Simulation summary

According to PBEsol, the band of the bend of OH bonded to Si (the lower in wavenumber of 2 such; one mode per cell) at the reacting site before the step O-H* + O-Hf(C5H5)(NMe2)2* → (O)2Hf(C5H5)(NMe2)* + HNMe2 (earlier: HfCp(NMe2)3 binds at O-H and loses NMe2 as HNMe2) on amorphous SiO2 with 4.1 OH per nm² (1.5 nm² cell) (remark: such values missed their lab check in r2SCAN+rVV10; one small patch, and a learned potential made the glass) has a harmonic wavenumber of 1070 cm⁻¹.